Relaxed structures from a DFT study of an ordered monolayer of the carboxylic acid C19H38O2 (R-COOH → RCOO* + ½ H2, R = octadecyl) on bare RuAl(110)

They can include metastable forms, forms that only their symmetry keeps from distorting, and reference structures, such as a clean host or a free molecule. Many lattices were held, and may come from another functional. Learned potentials proposed many of the starting structures, and made any amorphous part.

A slab (12 Al, 38 C, 74 H, 4 O and 12 Ru atoms), relaxed in rev-vdW-DF2 with the first 12 atoms held:
140
Lattice="8.9303 0 0 0 4.2098 0 0 0 54" pbc="T T F"
Al 1.488 0 1
Al 4.465 0 1
Al 7.442 0 1
Ru 0 2.105 1
Ru 2.977 2.105 1
Ru 5.954 2.105 1
Ru 0 0 3.105
Ru 2.977 0 3.105
Ru 5.954 0 3.105
Al 1.488 2.105 3.105
Al 4.465 2.105 3.105
Al 7.442 2.105 3.105
Al 1.487 0.004 5.217
Al 4.472 0.003 5.187
Al 7.43 0.004 5.2
Ru 0.033 2.11 5.242
Ru 5.945 2.109 5.193
Ru 2.948 2.104 5.253
Al 7.421 2.11 7.211
Ru 8.849 0.008 7.327
Al 4.487 2.096 7.259
Ru 3.007 4.207 7.307
Ru 5.98 0.001 7.392
Al 1.475 2.097 7.549
O 8.552 0.073 9.425
O 1.644 2.179 9.423
O 3.106 3.899 9.41
O 6.276 0.067 9.485
C 7.43 0.093 10.036
C 2.486 2.956 9.997
H 3.756 2.012 11.359
C 2.855 2.656 11.43
C 7.502 0.17 11.546
H 1.47 1.027 11.687
H 7.694 1.227 11.812
H 8.413 3.837 11.843
H 5.995 2.865 11.894
H 3.182 3.588 11.918
H 5.422 0.299 12.165
C 1.771 1.94 12.229
H 0.868 2.576 12.268
C 6.293 3.844 12.312
H 3.102 0.949 13.62
C 2.214 1.613 13.653
C 6.63 3.696 13.797
H 7.523 3.047 13.89
H 0.795 0.018 14.029
H 6.936 0.468 14.208
H 5.16 2.162 14.217
H 2.556 2.539 14.156
C 1.127 0.96 14.505
H 0.236 1.617 14.528
C 5.516 3.11 14.664
H 4.644 3.792 14.668
H 2.474 0.015 15.905
C 1.588 0.68 15.935
H 6.865 2.187 16.074
C 5.98 2.855 16.1
H 1.939 1.623 16.396
H 0.156 3.321 16.378
H 6.338 3.805 16.542
H 4.544 1.301 16.565
C 0.523 0.051 16.835
H 8.574 0.723 16.892
C 4.922 2.239 17.015
H 4.049 2.918 17.082
H 1.911 3.293 18.18
C 1.042 3.978 18.245
H 6.331 1.279 18.344
C 5.454 1.953 18.421
H 1.435 0.707 18.683
H 8.532 2.442 18.762
H 4.032 0.397 18.928
H 5.838 2.893 18.863
C 0.006 3.378 19.195
H 8.073 4.068 19.284
C 4.429 1.331 19.371
H 3.561 2.013 19.472
H 1.44 2.408 20.491
C 0.576 3.095 20.587
H 5.874 0.354 20.65
C 5.007 1.037 20.757
H 0.984 4.033 21.01
H 8.09 1.555 21.153
H 5.414 1.971 21.188
H 3.595 3.698 21.312
C 8.5 2.495 21.569
C 4.006 0.424 21.738
H 7.636 3.181 21.677
H 3.142 1.11 21.854
H 1.037 1.533 22.835
C 0.175 2.221 22.947
H 5.475 3.662 22.996
C 4.613 0.139 23.114
H 0.593 3.162 23.357
H 7.7 0.685 23.547
H 5.032 1.075 23.53
H 3.205 2.81 23.707
C 8.121 1.626 23.954
H 7.26 2.313 24.077
C 3.627 3.748 24.118
H 2.768 0.227 24.243
H 0.672 0.657 25.197
C 8.749 1.354 25.32
H 5.114 2.78 25.359
C 4.255 3.469 25.486
H 0.252 2.292 25.719
H 4.682 0.197 25.892
H 7.342 4.041 25.951
H 2.85 1.938 26.106
C 7.774 0.772 26.345
H 6.92 1.467 26.473
C 3.283 2.875 26.507
H 2.429 3.568 26.644
H 0.34 4.017 27.572
C 8.42 0.505 27.705
H 4.777 1.896 27.73
C 3.929 2.597 27.866
H 8.86 1.445 28.092
H 4.372 3.533 28.259
H 7.008 3.205 28.353
H 2.511 1.089 28.51
C 7.457 4.139 28.744
H 6.612 0.632 28.891
C 2.963 2.021 28.903
H 2.12 2.727 29.047
H 0.03 3.15 29.938
H 4.46 1.028 30.098
C 8.124 3.857 30.092
C 3.624 1.736 30.252
H 8.582 0.579 30.474
H 4.082 2.666 30.636
H 6.695 2.358 30.776
H 2.195 0.235 30.939
C 7.163 3.289 31.136
C 2.659 1.17 31.294
H 6.35 4.001 31.359
H 1.844 1.882 31.51
H 7.679 3.062 32.083
H 3.171 0.951 32.246

A slab (12 Al, 38 C, 74 H, 4 O and 12 Ru atoms), relaxed in rev-vdW-DF2 with the first 12 atoms held:
140
Lattice="-5.9535 4.2098 0 -2.9768 -4.2098 0 0 0 54" pbc="T T F"
Ru -2.977 -2.105 1
Al -7.442 0 1
Al -4.465 0 1
Al -1.488 0 1
Ru -5.954 2.105 1
Ru -2.977 2.105 1
Al -4.465 -2.105 3.105
Al -1.488 -2.105 3.105
Ru -5.954 0 3.105
Ru -2.977 0 3.105
Ru 0 0 3.105
Al -4.465 2.105 3.105
Al -7.506 0.054 5.128
Ru -3.015 -2.081 5.227
Al -4.423 0.047 5.156
Al -1.458 0.009 5.21
Ru -5.925 2.11 5.22
Ru -5.94 -2.056 5.364
Ru -6.036 -0.155 7.114
Al -7.422 2.122 7.24
Ru -2.965 -0.03 7.29
Ru -8.844 0.01 7.359
Al -4.599 1.931 7.568
Al -4.429 -2.164 7.65
O -2.941 -0.2 9.407
O -4.824 2.033 9.443
O -4.574 -1.759 9.495
O -8.637 -0.077 9.507
C -3.797 -0.888 10.04
C -5.155 3.117 10.065
C -4 -0.63 11.511
C -4.871 3.116 11.546
H -4.866 0.061 11.555
H -2.441 0.843 11.683
H -7.149 0.945 11.672
H -3.91 2.587 11.667
H -4.33 -1.569 11.983
H -5.629 2.466 12.024
C -7.798 0.26 12.249
H -2.846 -3.486 12.259
H -1.992 -0.748 12.305
C -2.822 -0.017 12.26
H -6.263 -0.39 13.624
H -4.049 1.143 13.613
C -7.264 0.082 13.674
C -3.234 0.395 13.676
H -4.619 -2.392 14.018
H -6.536 2.097 13.993
H -7.906 -0.647 14.208
H -3.674 -0.478 14.196
C -2.105 0.957 14.536
C -7.167 1.353 14.515
H -2.213 -2.393 14.613
H -1.306 0.199 14.642
H -5.587 0.616 15.797
H -3.362 2.173 15.813
C -6.586 1.082 15.905
C -2.578 1.399 15.922
H -3.948 -1.418 16.311
H -5.833 3.072 16.29
H -7.215 0.328 16.418
H -3.066 0.544 16.43
C -4.435 -2.276 16.814
C -6.474 2.321 16.791
H -3.65 -3.049 16.922
H -1.517 -1.418 16.896
H -5.691 -1.06 18.093
H -4.909 1.551 18.075
C -4.913 -1.842 18.199
C -5.907 2.019 18.179
H -3.298 -0.464 18.602
H -8.129 -0.206 18.587
H -6.546 1.264 18.677
H -2.433 1.512 18.698
C -3.79 -1.324 19.096
C -5.799 3.25 19.078
H -3.01 -2.104 19.195
H -0.842 -0.487 19.177
H -5.04 -0.119 20.39
H -4.248 2.47 20.374
C -4.264 -0.903 20.487
C -5.245 2.942 20.47
H -2.642 0.466 20.895
H -7.465 0.715 20.88
H -4.76 -1.762 20.979
H -5.892 2.19 20.961
C -3.138 -0.394 21.386
C -8.116 -0.036 21.369
H -3.159 -3.771 21.461
H -2.362 -1.178 21.482
H -6.575 -0.818 22.674
H -4.39 0.806 22.682
C -7.571 -0.344 22.764
C -3.612 0.023 22.778
H -1.995 1.397 23.19
H -6.815 1.639 23.175
H -4.106 -0.838 23.269
H -5.246 3.116 23.253
H -2.511 -2.845 23.749
C -2.488 0.533 23.678
C -7.469 0.889 23.662
H -1.708 -0.248 23.772
H -5.931 0.11 24.973
H -3.744 1.727 24.976
C -6.93 0.581 25.059
C -2.965 0.945 25.071
H -4.325 -1.895 25.494
H -7.581 -0.174 25.542
H -6.184 2.565 25.481
H -3.461 0.081 25.556
C -4.822 -2.759 25.978
H -1.881 -1.928 26.049
C -6.836 1.81 25.962
H -1.068 0.668 26.076
H -6.086 -1.565 27.266
H -5.301 1.024 27.268
C -5.309 -2.348 27.367
C -6.299 1.496 27.358
H -3.689 -0.985 27.802
H -6.95 0.739 27.836
H -2.834 0.999 27.847
H -5.559 3.481 27.783
C -4.197 -1.843 28.285
C -6.201 2.719 28.268
H -3.425 -2.629 28.398
H -1.246 -1.025 28.37
H -5.466 -0.631 29.542
H -4.643 1.938 29.542
C -4.699 -1.416 29.666
C -5.64 2.401 29.654
H -5.211 -2.268 30.149
H -3.057 -0.058 30.12
H -7.889 0.196 30.094
H -6.275 1.637 30.14
C -3.586 -0.908 30.581
C -5.54 3.627 30.559
H -0.579 -0.141 30.743
H -2.84 -1.696 30.776
H -5.094 3.379 31.535
H -3.981 -0.569 31.552

A slab (12 Al, 38 C, 74 H, 4 O and 12 Ru atoms), relaxed in rev-vdW-DF2 with the first 12 atoms held:
140
Lattice="8.9303 0 0 0 4.2098 0 0 0 54" pbc="T T F"
Al 1.488 0 1
Al 4.465 0 1
Al 7.442 0 1
Ru 0 2.105 1
Ru 2.977 2.105 1
Ru 5.954 2.105 1
Ru 0 0 3.105
Ru 2.977 0 3.105
Ru 5.954 0 3.105
Al 1.488 2.105 3.105
Al 4.465 2.105 3.105
Al 7.442 2.105 3.105
Al 1.487 0.003 5.219
Al 4.478 0.003 5.201
Al 7.434 0.002 5.189
Ru 0.028 2.103 5.249
Ru 2.942 2.109 5.243
Ru 5.962 2.108 5.19
Al 4.489 2.11 7.211
Ru 3.054 0.007 7.326
Al 7.421 2.097 7.258
Ru 8.899 4.208 7.313
Ru 5.928 4.209 7.394
Al 1.497 2.097 7.551
O 3.348 0.076 9.423
O 1.332 2.181 9.424
O 8.802 3.902 9.417
O 5.625 0.081 9.483
C 4.47 0.11 10.032
C 0.492 2.958 10.001
H 8.155 2.002 11.356
C 0.123 2.65 11.432
C 4.404 0.217 11.54
H 1.497 1.013 11.69
H 4.25 1.285 11.785
H 5.899 2.895 11.869
H 8.722 3.578 11.925
H 3.477 3.921 11.855
H 6.481 0.32 12.166
C 1.207 1.93 12.229
H 2.117 2.558 12.258
C 5.606 3.869 12.302
H 8.809 0.951 13.63
C 0.768 1.612 13.656
C 5.272 3.7 13.785
H 4.378 3.05 13.871
H 2.192 0.018 14.015
H 4.969 0.466 14.213
H 6.741 2.158 14.166
H 0.434 2.54 14.158
C 1.86 0.955 14.5
H 2.751 1.615 14.521
C 6.391 3.099 14.632
H 7.265 3.78 14.636
C 1.417 0.66 15.932
H 0.537 4.198 15.909
H 5.066 2.151 16.048
C 5.948 2.823 16.069
H 2.863 3.305 16.329
H 1.067 1.596 16.407
H 7.394 1.266 16.481
H 5.594 3.764 16.532
C 2.505 0.031 16.801
H 3.383 0.706 16.837
C 7.027 2.199 16.951
H 7.901 2.877 17.001
H 1.157 3.267 18.182
C 2.032 3.947 18.224
H 5.663 1.218 18.311
C 6.537 1.897 18.367
H 1.662 0.673 18.687
H 3.48 2.397 18.66
H 7.982 0.344 18.803
H 6.163 2.829 18.833
C 3.102 3.329 19.122
H 3.972 4.013 19.181
C 7.6 1.272 19.27
H 8.469 1.955 19.34
H 1.727 2.345 20.469
C 2.595 3.031 20.533
H 6.218 0.275 20.6
C 7.085 0.961 20.674
H 4.042 1.489 21
H 2.208 3.963 20.988
H 6.695 1.889 21.136
H 8.531 3.625 21.135
C 3.648 2.418 21.454
H 4.513 3.107 21.532
C 8.136 0.342 21.595
H 0.07 1.031 21.678
H 2.252 1.424 22.772
C 3.114 2.117 22.854
H 6.736 3.552 22.903
C 7.599 0.031 22.991
H 2.711 3.047 23.299
H 4.558 0.582 23.358
H 7.198 0.958 23.444
H 0.111 2.7 23.481
C 4.152 1.513 23.798
H 5.013 2.206 23.888
C 8.636 3.628 23.931
H 0.566 0.11 24.027
H 2.735 0.523 25.096
C 3.592 1.22 25.189
H 7.214 2.628 25.216
C 8.074 3.321 25.318
H 3.177 2.151 25.62
H 5.035 3.907 25.73
H 7.661 0.039 25.758
H 0.58 1.787 25.847
C 4.613 0.627 26.159
H 5.466 1.326 26.267
C 0.163 2.715 26.282
H 1.018 3.411 26.394
H 3.173 3.838 27.424
C 4.021 0.333 27.537
H 7.649 1.715 27.542
C 8.501 2.415 27.659
H 3.586 1.262 27.953
H 5.463 3.035 28.122
H 8.071 3.343 28.082
H 1.006 0.897 28.234
C 5.022 3.963 28.535
H 5.867 0.46 28.659
C 0.571 1.825 28.652
H 1.419 2.527 28.778
H 3.562 2.96 29.766
H 8.043 0.818 29.883
C 4.401 3.669 29.9
C 8.882 1.527 30.018
H 3.952 0.386 30.302
H 8.434 2.452 30.423
H 5.85 2.167 30.532
H 1.404 0.024 30.646
C 5.395 3.097 30.909
C 0.948 0.954 31.024
H 6.213 3.809 31.108
H 1.767 1.667 31.221
H 4.911 2.868 31.872
H 0.466 0.725 31.987

A slab (8 Al, 19 C, 37 H, 2 O and 8 Ru atoms), relaxed in rev-vdW-DF2 with the first 8 atoms held:
74
Lattice="-2.9768 4.2098 0 -2.9768 -4.2098 0 0 0 54" pbc="T T F"
Ru -2.977 -2.105 1
Al -4.465 0 1
Al -1.488 0 1
Ru -2.977 2.105 1
Al -1.488 -2.105 3.105
Ru -2.977 0 3.105
Ru 0 0 3.105
Al -1.488 2.105 3.105
Ru -2.976 -2.096 5.213
Al -4.478 0.002 5.228
Al -1.477 0.003 5.226
Ru -2.979 2.101 5.214
Al -1.488 -2.035 7.288
Al -1.485 2.027 7.276
Ru -5.884 0 7.408
Ru -3.041 0.002 7.364
O -3.303 -0.062 9.449
O -5.575 -0.099 9.507
C -4.421 -0.193 10.053
H -2.378 -1.366 11.364
C -4.369 -0.556 11.523
H -1.966 2.711 11.624
C -2.951 -0.732 12.065
H -4.942 0.198 12.094
H -2.428 0.243 12.068
H -3.87 2.121 13.233
H -3.422 -2.339 13.431
C -2.915 -1.353 13.46
C -1.49 -1.535 13.985
H -1.004 -0.544 14.082
H -3.497 -0.737 14.172
H -2.355 1.261 15.077
H -4.868 0.941 15.212
C -4.396 1.939 15.322
C -2.971 1.769 15.845
H -2.509 2.767 15.987
H -2.028 -1.733 16.075
H -0.845 0.335 16.902
H -3.35 -0.015 17.006
C -2.894 0.985 17.154
C -1.47 0.817 17.679
H -3.996 -2.394 17.848
H -3.515 1.486 17.922
H -5.294 -0.638 18.716
H -1.839 -0.996 18.797
C -1.392 0.003 18.969
C -2.945 4.045 19.496
H -2.498 -3.375 19.674
H -2.019 0.482 19.746
H -3.792 -1.63 20.525
H -3.314 2.224 20.602
C -2.866 3.222 20.78
C -4.419 -1.158 21.306
H -3.972 -0.16 21.486
H -0.516 -0.514 21.56
H -2.295 -2.644 22.345
H -1.817 1.23 22.41
C -4.343 -1.983 22.589
C -2.92 -2.158 23.119
H -2.467 -1.161 23.288
H -1.993 2.702 23.369
H -0.329 0.245 24.244
H -3.784 0.571 24.201
C -2.856 -2.966 24.413
C -4.415 1.075 24.959
H -3.96 2.073 25.113
H -3.488 -2.479 25.18
H -4.815 -0.708 26.111
H -2.289 -0.372 26.073
C -4.36 0.289 26.269
C -2.939 0.129 26.809
H -4.993 0.794 27.023
H -2.489 1.111 27.031
H -2.918 -0.465 27.736

A slab (8 Al, 19 C, 37 H, 2 O and 8 Ru atoms), relaxed in rev-vdW-DF2 with the first 8 atoms held:
74
Lattice="-2.9768 4.2098 0 -2.9768 -4.2098 0 0 0 54" pbc="T T F"
Ru -2.977 -2.105 1
Al -4.465 0 1
Al -1.488 0 1
Ru -2.977 2.105 1
Al -1.488 -2.105 3.105
Ru -2.977 0 3.105
Ru 0 0 3.105
Al -1.488 2.105 3.105
Ru -3.004 -2.113 5.244
Al -4.475 0.011 5.188
Al -1.489 -0.013 5.185
Ru -2.949 2.104 5.232
Ru -2.989 0.07 7.24
Al -1.475 -2.064 7.288
Ru -5.932 -0.002 7.325
Al -4.431 -2.122 7.513
O -3.787 -1.328 9.174
O -5.55 0.062 9.459
C -4.429 -0.396 9.83
H -3.933 2.227 10.626
H -2.67 0.043 10.906
C -3.758 0.12 11.075
C -4.151 1.542 11.468
H -2.266 -2.611 11.628
H -3.988 -0.587 11.897
H -0.568 -0.088 12.36
H -2.31 1.924 12.532
C -3.4 1.992 12.72
C -0.771 -0.803 13.18
H -1.859 -0.737 13.376
H -3.6 1.283 13.547
H -3.111 -2.456 14.119
H -4.873 -0.453 14.248
C -2.986 3.827 14.437
C -3.326 -3.186 14.925
H -1.438 1.097 15.111
H -3.192 3.101 15.248
H -2.682 -0.646 15.885
H -4.455 1.349 16.005
C -2.568 -2.785 16.19
C -2.903 -1.379 16.685
H -3.993 -1.303 16.867
H -2.785 -3.517 16.993
H -2.265 1.152 17.656
H -1.059 -1.063 17.775
C -2.149 -0.987 17.955
C -2.487 0.417 18.454
H -3.576 0.492 18.636
H -2.371 -1.722 18.754
H -4.818 -1.261 19.433
H -0.643 0.729 19.546
C -1.733 0.806 19.726
C -2.066 2.211 20.228
H -3.156 2.289 20.41
H -1.957 0.071 20.523
H -4.388 0.525 21.23
H -3.198 -1.699 21.32
C -4.288 -1.62 21.502
C -4.617 -0.219 22.018
H -5.707 -0.139 22.197
H -1.536 1.848 22.294
H -2.774 0.065 23.119
H -3.946 2.293 23.054
C -3.864 0.144 23.298
C -4.192 1.539 23.827
H -2.307 -2.586 23.99
H -4.093 -0.606 24.08
H -0.587 -0.157 24.898
H -2.37 1.801 24.96
C -3.46 1.885 25.125
C -0.824 -0.931 25.648
H -1.898 -0.846 25.878
H -3.71 1.129 25.893
H -3.24 3.52 26.565

A slab (8 Al, 19 C, 37 H, 2 O and 8 Ru atoms), relaxed in rev-vdW-DF2 with the first 8 atoms held:
74
Lattice="5.9535 0 0 0 4.2098 0 0 0 54" pbc="T T F"
Al 1.488 0 1
Al 4.465 0 1
Ru 0 2.105 1
Ru 2.977 2.105 1
Ru 0 0 3.105
Ru 2.977 0 3.105
Al 1.488 2.105 3.105
Al 4.465 2.105 3.105
Ru 0.022 2.103 5.227
Ru 2.954 2.102 5.239
Al 1.503 4.206 5.199
Al 4.455 4.205 5.169
Ru 5.931 4.193 7.22
Al 4.455 2.107 7.302
Ru 2.981 4.198 7.333
Al 1.468 2.103 7.547
O 1.294 1.753 9.423
O 2.858 0.12 9.454
C 2.011 0.869 10.033
H 0.088 3.572 11.104
C 1.778 0.665 11.505
H 5.584 1.009 11.562
C 0.34 0.193 11.79
H 2.501 4.126 11.859
H 1.974 1.613 12.04
H 4.348 2.786 12.868
C 0.187 3.938 13.238
H 0.867 3.083 13.418
H 4.05 0.199 13.512
C 4.715 3.53 13.605
H 0.527 0.529 13.925
H 2.77 1.841 14.654
C 4.594 2.949 15.013
H 5.247 2.06 15.101
H 2.512 3.459 15.319
C 3.164 2.567 15.393
H 4.984 3.683 15.746
H 1.22 0.864 16.431
C 3.046 1.968 16.794
H 3.697 1.076 16.871
H 0.965 2.48 17.1
C 1.615 1.587 17.173
H 3.44 2.693 17.535
H 5.619 4.095 18.216
H 2.143 0.092 18.648
C 1.495 0.987 18.573
H 5.368 1.505 18.876
C 0.063 0.61 18.954
H 1.892 1.709 19.314
H 4.069 3.121 20.009
C 5.897 0.017 20.357
H 0.593 3.333 20.435
H 3.818 0.534 20.662
C 4.467 3.851 20.743
H 0.342 0.743 21.094
H 2.53 2.147 21.821
C 4.355 3.265 22.149
H 5.007 2.374 22.23
C 2.927 2.887 22.545
H 2.273 3.776 22.457
H 4.754 3.997 22.88
H 1.014 1.168 23.654
H 3.485 1.433 24.046
C 2.824 2.317 23.958
H 0.736 2.806 24.255
C 1.402 1.928 24.362
H 3.218 3.06 24.679
H 5.445 0.203 25.48
C 1.3 1.384 25.788
H 1.983 0.52 25.894
H 5.144 1.83 26.13
C 5.833 0.971 26.171
H 1.668 2.15 26.496
H 5.79 0.554 27.19

A slab (20 Al, 38 C, 74 H, 4 O and 20 Ru atoms), relaxed in rev-vdW-DF2 with the first 20 atoms held:
156
Lattice="2.9768 8.4196 0 -5.9535 4.2098 0 0 0 54" pbc="T T F"
Ru -2.977 2.105 1
Ru 0 2.105 1
Al -4.465 4.21 1
Al -1.488 4.21 1
Al 1.488 4.21 1
Ru -2.977 6.315 1
Ru 0 6.315 1
Al -1.488 8.42 1
Al 1.488 8.42 1
Ru -2.977 10.524 1
Ru 0 0 3.105
Al -1.488 2.105 3.105
Ru -2.977 4.21 3.105
Ru 0 4.21 3.105
Al -4.465 6.315 3.105
Al -1.488 6.315 3.105
Al 1.488 6.315 3.105
Ru -2.977 8.42 3.105
Ru 0 8.42 3.105
Al -1.488 10.524 3.105
Ru 0.005 2.114 5.184
Al -4.467 4.209 5.179
Al -1.487 4.211 5.209
Al 1.485 4.206 5.244
Ru -2.975 6.323 5.218
Ru -0.005 6.303 5.207
Al 1.473 8.411 5.195
Ru -2.955 10.502 5.218
Ru -0.02 10.521 5.229
Al -1.474 8.399 5.263
Al -1.465 2.159 7.236
Al 1.498 6.337 7.236
Ru 0.004 0.037 7.253
Ru -3.014 4.263 7.283
Al -4.494 6.323 7.285
Al -1.479 6.331 7.328
Ru 0.015 4.219 7.428
Ru -3.036 8.389 7.395
Ru 0.059 8.39 7.412
Al -1.507 10.477 7.387
O -1.084 10.856 9.18
O 0.354 4.438 9.505
O -3.325 8.74 9.495
O 0.145 8.989 9.482
C -0.296 10.107 9.888
C 1.488 4.67 10.056
H -2.155 4.141 10.343
H 2.047 7.182 10.649
H -3.796 4.163 11.011
C -2.79 2.257 11.196
C -2.773 3.789 11.192
H -1.788 1.841 11.392
C 1.454 5.247 11.454
C 2.251 6.56 11.543
H -2.625 10.539 11.518
H 0.399 5.417 11.717
H -1.719 6.31 11.656
H -0.471 10.301 12.005
H -0.047 0.725 12.102
H -4.087 8.717 12.163
H -3.328 6.226 12.38
C -2.227 4.371 12.489
C -2.279 5.897 12.519
H -1.184 4.031 12.639
H 0.861 7.73 12.707
C 1.902 7.365 12.796
C -0.136 0.131 13.035
H -1.311 8.445 13.041
H -5.072 3.962 13.247
H -2.801 3.974 13.351
H 0.51 2.786 13.525
H 1.922 6.706 13.686
C -1.728 6.473 13.822
H -2.883 8.298 13.837
H -0.672 6.163 13.943
C -1.823 7.993 13.914
H -1.595 1.44 13.955
C -0.587 1.04 14.18
H -0.812 10.535 14.446
C 0.367 2.203 14.457
H -4.59 6.013 14.723
H -2.272 6.025 14.678
H 0.998 4.875 14.928
H 2.276 8.856 15.102
C -1.236 8.555 15.205
H -2.401 10.376 15.206
H -1.112 3.543 15.297
H -0.175 8.251 15.291
C -1.34 10.074 15.304
C -0.118 3.136 15.568
H -3.307 4.19 15.836
C 0.839 4.293 15.857
H -4.123 8.098 16.138
H -1.754 8.096 16.071
H 1.475 6.965 16.326
H -0.27 2.55 16.496
H -4.906 4.047 16.578
C -0.773 10.639 16.604
H -2.692 1.912 16.708
C -3.848 3.74 16.692
H -0.642 5.643 16.674
C 0.346 5.232 16.959
H -2.838 6.279 17.229
C 1.307 6.384 17.254
H -3.659 10.183 17.54
H -1.308 10.188 17.463
H 1.942 9.058 17.725
H 0.179 4.65 17.887
C -3.292 4.309 17.994
H -4.442 6.141 17.963
H -2.235 3.999 18.107
C -3.386 5.83 18.082
H -0.176 7.734 18.068
C 0.812 7.323 18.354
H -2.388 8.372 18.639
C 1.772 8.475 18.652
H -3.834 3.86 18.85
H 2.758 8.065 18.941
H -0.58 2.735 19.143
H 0.644 6.74 19.281
C -2.833 6.394 19.389
H -3.991 8.221 19.374
H -1.776 6.086 19.502
C -2.933 7.914 19.489
H 0.284 9.821 19.462
C 1.27 9.41 19.752
C -0.752 2.143 20.064
H -1.938 10.454 20.062
H -3.375 5.937 20.241
H 0.234 1.735 20.354
H -0.107 4.797 20.587
H 1.096 8.824 20.676
C -2.38 8.47 20.799
H -3.539 10.298 20.799
H -2.249 3.478 20.869
H -1.322 8.165 20.906
C -2.481 9.99 20.91
C -1.267 3.065 21.169
H -4.499 4.136 21.495
C -0.319 4.215 21.506
H -2.917 8.006 21.65
H 0.655 3.805 21.837
H 0.352 6.883 22.034
H -1.452 2.468 22.083
H -1.826 5.58 22.234
C -1.925 10.54 22.224
C -5.023 3.64 22.33
H 2.852 8.168 22.294
H -0.866 10.242 22.32
C -0.865 5.157 22.58
C 0.101 6.289 22.929
H -2.455 10.064 23.069
H -4.588 4.021 23.268
H 1.044 5.893 23.339
H -1.098 4.573 23.49
H -0.328 6.978 23.674

A slab (20 Al, 38 C, 74 H, 4 O and 20 Ru atoms), relaxed in rev-vdW-DF2 with the first 20 atoms held:
156
Lattice="2.9768 8.4196 0 -5.9535 4.2098 0 0 0 54" pbc="T T F"
Ru -2.977 2.105 1
Ru 0 2.105 1
Al -4.465 4.21 1
Al -1.488 4.21 1
Al 1.488 4.21 1
Ru -2.977 6.315 1
Ru 0 6.315 1
Al -1.488 8.42 1
Al 1.488 8.42 1
Ru -2.977 10.524 1
Ru 0 0 3.105
Al -1.488 2.105 3.105
Ru -2.977 4.21 3.105
Ru 0 4.21 3.105
Al -4.465 6.315 3.105
Al -1.488 6.315 3.105
Al 1.488 6.315 3.105
Ru -2.977 8.42 3.105
Ru 0 8.42 3.105
Al -1.488 10.524 3.105
Ru 0.003 2.099 5.189
Al -4.466 4.206 5.179
Al -1.471 4.21 5.213
Al 1.455 4.206 5.225
Ru -2.975 6.322 5.205
Ru 0.012 6.314 5.221
Al -1.46 8.412 5.207
Al 1.464 8.413 5.198
Ru -0.014 10.531 5.214
Ru -2.983 10.513 5.268
Ru -0.009 0.085 7.239
Al -1.498 2.161 7.248
Ru -2.955 8.334 7.243
Ru -3.009 4.276 7.275
Al -4.486 6.337 7.333
Al -1.445 6.299 7.308
Ru -0.008 4.17 7.436
Al 1.498 6.302 7.384
Ru 0.017 8.414 7.384
Al -1.499 10.525 7.36
O 1.745 6.108 9.236
O -1.298 10.732 9.211
O 0.12 9.001 9.487
O 0.121 4.582 9.559
C -0.436 10.063 9.906
C 0.925 5.461 9.997
H -2.548 4.178 10.366
H 2.039 7.608 11.014
H -4.177 4.063 11.051
C -3.01 2.248 11.228
C -3.125 3.777 11.223
H -1.981 1.92 11.448
C 0.874 5.858 11.454
H -0.148 6.256 11.604
H -2.31 6.381 11.673
C 1.906 6.913 11.859
H -0.679 10.239 12.02
H -3.065 10.644 12.026
H 0.93 4.944 12.073
H -0.289 0.991 12.49
C -2.611 4.405 12.514
H -3.867 6.169 12.477
H -1.538 4.16 12.639
C -2.791 5.923 12.561
H 0.491 8.157 12.897
C 1.489 7.717 13.089
H -1.864 8.515 13.05
C -0.502 0.419 13.416
H -3.131 3.954 13.383
H -5.487 4.195 13.73
H 0.152 3.082 13.833
C -2.218 6.533 13.838
H -1.148 6.26 13.926
C -2.354 8.051 13.93
H -3.422 8.334 13.868
H 1.367 7.057 13.97
H -1.986 1.792 14.184
C -1.005 1.38 14.492
H -1.355 10.604 14.456
H -2.716 6.073 14.715
C -0.043 2.532 14.775
H -5.019 6.334 15.098
H 0.598 5.214 15.181
C -1.749 8.619 15.214
H -0.685 8.321 15.28
C -1.858 10.137 15.326
H -2.922 10.434 15.257
H 1.783 9.24 15.429
H -1.533 3.919 15.507
C -0.558 3.507 15.831
H -3.849 4.262 15.847
C 0.408 4.655 16.119
H -2.249 8.153 16.087
H 1.386 4.241 16.433
H -5.42 4.089 16.64
H 1.07 7.328 16.557
C -1.261 10.699 16.615
C -4.355 3.799 16.717
H -0.196 10.405 16.688
H -0.757 2.955 16.772
H -1.072 6.043 16.873
C -0.098 5.621 17.188
H -3.39 6.357 17.225
C 0.875 6.76 17.488
H -1.766 10.235 17.485
H 1.85 6.337 17.798
C -3.768 4.376 18.004
H -4.963 6.179 18.013
H 1.543 9.428 17.955
H -2.701 4.09 18.084
H -0.297 5.059 18.122
C -3.896 5.895 18.096
H -0.602 8.142 18.255
C 0.372 7.716 18.567
H -2.938 8.463 18.613
H -4.273 3.913 18.875
C 1.345 8.851 18.88
H 2.319 8.425 19.188
H -0.977 3.102 19.373
C -3.315 6.477 19.383
H -4.513 8.28 19.398
H -2.247 6.195 19.465
H 0.17 7.144 19.494
C -3.446 7.996 19.481
H -0.137 10.221 19.655
C 0.837 9.797 19.966
H -2.481 10.558 20.022
C -1.175 2.516 20.292
H -3.819 6.013 20.254
H -0.199 2.096 20.601
H -0.524 5.171 20.798
H 1.901 6.168 20.813
C -2.866 8.567 20.774
H -1.8 8.28 20.852
H 0.636 9.217 20.888
C -2.987 10.085 20.888
H -2.671 3.868 21.068
C -1.696 3.45 21.383
H -5.021 4.243 21.436
H -3.372 8.096 21.64
C -0.744 4.597 21.72
H 0.226 4.184 22.06
H -0.099 7.28 22.21
H -1.33 10.357 22.245
C -2.395 10.644 22.182
H -1.898 2.863 22.301
H 2.366 8.26 22.298
C -2.528 12.163 22.292
H -2.258 5.96 22.433
C -1.294 5.548 22.783
H -2.892 10.162 23.045
C -0.335 6.692 23.113
H -5.036 4.13 23.211
H 0.617 6.308 23.515
H -1.52 4.975 23.701
H -0.762 7.383 23.857
